A copper substitutional on palladium (CuPd) (site 4 of 4) in TaPd3 in P2_1/m (1-in-24 replacement) was studied in WC (remark: doubtful: it includes the strain energy of another functional's geometry), where its substitution energy E_sub equals 0.80 eV.
Within LDA, Sc2ZrO in Cmmm is found to have a near-Fermi-level density of states (DOS, window half-width ≈ 0.4 eV) of 0.930 states/eV per atom.
Within HISS+SOC, AgTeI in C2/m is found to have a computed minimum direct band gap of 1.246 eV.
Sn7Ge3Si4 in P1 was studied in AM05, where its near-Fermi-level density of states (DOS, window half-width ≈ 0.4 eV) equals 0.170 states/eV per atom.
YRh6Si4 in P-6m2 was studied in r²SCAN, where its near-Fermi-level density of states (DOS, window half-width ≈ 0.4 eV) equals 0.352 states/eV per atom.
Mg5Ta4 in I4/mmm was studied in SG4, where its enthalpy of formation equals 0.19 eV per atom.
Within LDA, a (110)-oriented CaYRh2 surface in P4/mmm (slab thickness = 4.8 Å) is found to have a workfunction of 2.76 eV.
A neutral Co-on-Pt antisite (5-fold site) in Ca2CoPt3Si4 in P-4m2 (30-atom cell) was studied in GGA-PBEsol (remark: doubtful), where its net magnetic moment of the simulation cell (spin only) equals 1.191 μ_B.
A neutral aluminum-site vacancy (VAl) (next to 6 Al and 6 Zr) in HfZr3Al2C2 in P3m1 (supercell of 32 atoms) was studied in GGA-PBEsol, where its near-Fermi-level density of states (DOS, window half-width ≈ 0.4 eV) equals 0.454 states/eV per atom.
Within r²SCAN, a titanium substitutional on zirconium (TiZr) in Hf2Zr2Al3 in P6/mmm (1-in-12 replacement) is found to have a substitution energy E_sub of 0.55 eV.
Within DD-RSH-CAM, RbKAgP in Amm2 is found to have a computed maximum gap around the Fermi energy of 2.224 eV and a computed energy of the lowest unoccupied state relative to the highest occupied state of 2.224 eV.
A neutral strontium-site vacancy (VSr) in SrIn5 in F-43m (24-atom host supercell, In-rich regime) was studied in LDA (remark: doubtful: it includes the strain energy of another functional's geometry), where its defect formation energy equals 1.31 eV.